the reaction Al(CH3CH(CH2)CH3)2Cl* → Al(CH3CH(CH2)CH3)Cl* + CH3CH(CH2)CH3* on Al/Ru-terminated RuAl(110) | optB88-vdW//rev-vdW-DF2 (remark: the same calculation in rev-vdW-DF2 missed its lab check) | activation barrier from the adsorbed reactant 0.23 eV | energy of the transition state relative to the gas-phase reactant -2.37 eV
Rh(hfac)(CO)2 adsorbed on Rh(211) precovered with 1.1 hfac per nm², 1.78 nm² cell, hfac: hexafluoroacetylacetonate | rev-vdW-DF2 | net Bader charge on the adsorbate -1.03 e | work function change on adsorption 0.25 eV | highest harmonic wavenumber of the adsorbate 3070 cm-1
SiF4* dissociation to SiF3* + F* over Si-precovered, Si-terminated tetragonal WSi2(112) (14.5 adatoms/nm²), cell cross-section 1.24 nm^2 | rev-vdW-DF2 (remark: this method missed its lab check on clean surfaces' barriers; the surface itself rearranges; an adsorbed state may be short-lived; the barrier may be far too high, as the path may not begin at the reactant's lowest pose; the search may have missed a lower arrangement of the layer; DFT didn't follow the whole path) | reverse activation barrier from the separately adsorbed products 1.71 eV
bare, unpassivated (10-10) GaN, surface Ga atom (bonded to 4 N, and to Al of the adsorbate; 1.1 Å below the adsorbate-free surface's top heavy atom) beside reacted AlCl3 (split into AlCl2 (on Ga and N) and Cl (on Ga)), coverage = 1.01/nm2 | r2SCAN ΔSCF on r2SCAN+rVV10 geometries (remark: its lab check passed, but had no case like this; other products may be lower) | core-level Ga 2p3/2 binding-energy shift (relative to the substrate's own line) 0.23 eV | initial-state part of the Ga 2p3/2 shift (relative to the substrate's own line) 0.24 eV | final-state (screening) part of the Ga 2p3/2 shift (relative to the substrate's own line) -0.01 eV
PtO(CH2CHCH2)(ads) → Pt(CH2CHCH2)(ads) + O(ads) on the Pt(111) surface | optB88-vdW//rev-vdW-DF2 (remark: this method puts whole depositions too far uphill) | reaction energy (each species adsorbed separately) -0.51 eV
one Ar atom on free-standing monolayer 1H-MoS2 with a vacancy of one Mo and three of its S neighbours (cut from the upper face), at its local minimum inside the opening | r2SCAN+rVV10 (remark: the defect has reconstructed, with an atom moved to another site) | widening of the opening (mean in-plane move of the nearest S atoms away from the guest) 0.00 Å | largest displacement of an atom of the sheet 0.01 Å | net spin moment 0.00 μB
amorphous Ga-Zn oxide (Ga:Zn = 5:1), O atom (bonded to 3 Ga; 2.43 Å from the defect) at an O vacancy holding one H (charge +1; as H on metal; the missing O was bonded to 3 Ga; nearest metals Ga at 1.7 Å, Ga at 2.3 Å, Ga at 2.5 Å, Ga at 2.9 Å and Ga at 3.3 Å) | HSE06 on r2SCAN geometries (remark: such values missed their lab check; a learned potential made the glass; the sign means little, as η is near 1) | quadrupole coupling C_Q of ¹⁷O 5.16 MHz
silicon ad-atom on a free-standing MoSi2N4 sheet one layer thick | HSE06 (remark: not checked against measurements) | formation energy when neutral (from diamond-structure Si) 4.07 eV